We ran rev-vdW-DF2 on CH3CHI adsorbate on Ir(111) predosed with 1.9 hfac per square nanometre (1.61 nm² cell, hfac: hexafluoroacetylacetonate) and found that its closest C(ads)–Ir(surf) contact is 2.06 Å, its closest I(ads)–Ir(surf) contact is 2.65 Å, its intra-adsorbate C–H bond length is 1.10 Å, its C–C bond distance in the adsorbate is 1.51 Å and its intra-adsorbate C–I bond length is 2.30 Å.